[HSE06] tetragonal CuGaSi2As4 [I-42m, #121]: calculated min. direct gap = 0.78 eV, calculated E_gap with SO coupling = 0.51 eV
[r²SCAN] NbSi2N4 [P-6m2]: average volume per atom = 11.7 Å^3/atom
[r²SCAN] Sc2OsGa [Fm-3m], (311) surface: surface formation energy = 1.75 J/m^2
[r²SCAN] hexagonal Mg15Be3Al2 [P-6m2, #187]: E_form = 0.16 eV/atom